Calculated properties

RhCo (space group #221); r2SCAN (remark: doubtful: it includes the strain energy of another functional's geometry); ΔE relative to the CuPt-type structure -49.73 meV atom⁻¹
HfAl (space group #187), +2% uniaxial strain along [1-100]; vdW-DF-cx; average DOS within approximately ±0.2 eV of the Fermi level 1.078 states/eV per atom; mean Fermi speed 3.759 10⁵ m/s; E_strain 1.542 meV atom⁻¹; longitudinal stress in uniaxial tension (+) or compression (−) 1.467 GPa
ordered Ta0.5Nb0.5N (space group #156); SevenNet-0 (machine-learned potential); V/N 13.3 Å^3/atom
InB5P6 (space group #38); GFN1-xTB (tight binding); average DOS within approximately ±0.4 eV of the Fermi level 0.121 states/eV per atom
SrCaHf2O6 (space group #225); MACE-MPA-0 (machine-learned potential); V/N 14.0 Å^3/atom
InAg3O2 (space group #166), at 7.5 GPa; PET-OMat-S (machine-learned potential); lowest zone-center optical phonon frequency (negative if imaginary) 42.29 cm⁻¹
Pt3PdGeSi3 (space group Pm), +2% uniaxial strain along [100], other dimensions held; PBE; calculated energy band gap 0.00 eV
NaInZnO2 (space group #107), at 7.5 GPa; PBEsol; a-axis lattice constant 3.354 Å; lattice constant c 11.45 Å; ρ 6.064 g/cm³; average nearest-neighbor distance ⟨dNN⟩ 1.965 Å; mean distance d_avg of the 5 nearest atoms from the In site 2.327 Å